- Zn2(Se2O4)(SeO3) (Cm), gap: G0W0: the Bethe-Salpeter equation (on r2SCAN's bands) S1 exciton binding energy (BSE) 1.227 eV, energy separation from S1 to the first bright excitonic state 250 meV, E(first non-dark singlet) − E(S1) 121 meV, E(S1) − E(T1) 1676.7 meV